TlRhTe2 [P-3m1] / phonons alone in r2SCAN, at 300 K / mean free path of electrons at 300 K in r2SCAN 7.4 nm
BaSn₅ [P6/mmm] / phonons alone in r2SCAN, at 300 K / mean free path of electrons at 300 K in r2SCAN 2.9 nm
LiLa₂Sn₄ [Amm2] / phonons alone in r2SCAN, at 300 K / mean free path of electrons at 300 K in r2SCAN 8.4 nm